Compound & Space group & Case & Method & Remark & Formation energy with Fermi level at valence band top (charge -1) [eV] & Formation energy with Fermi level at valence band top (charge -2) [eV] \\
\hline
Be$_{2}$SeTe & No. 122 & v$_{\mathrm{Be}}$ center, in the growth that favours it most & r2SCAN with HSE06 band edges & further charges may be stable & 2.53 & 3.97 \\